formula & case & functional & remark & result \\
\hline
a shorted capacitor of polar (Pca21) Hf0.5Zr0.5O2 (001) between Ta-ended TaC(111) electrodes & 8 cation planes thick, ordered alloy, rock-salt TaC strained to fit the film, abrupt single-domain model, polarization counted from cubic fluorite & RPBE on r²SCAN+rVV10 geometries & the same calculation in HSE06 missed its lab check & electron barrier (interface that the polarization points away from) 0.94 eV; electron barrier (interface that the polarization points toward) 1.50 eV; hole barrier (interface that the polarization points away from) 3.24 eV; hole barrier (interface that the polarization points toward) 2.68 eV \\
2-atom Sb cluster on the bare AlN(10-10) surface & lowest form found, unreacted with the surface & GGA-PBEsol & the same calculation in r2SCAN+rVV10 missed its lab check & binding energy per atom against isolated adatoms (positive if bound) 0.84 eV; energy to detach one atom as an isolated adatom 1.69 eV; binding energy per atom against free atoms (positive if bound) 3.28 eV \\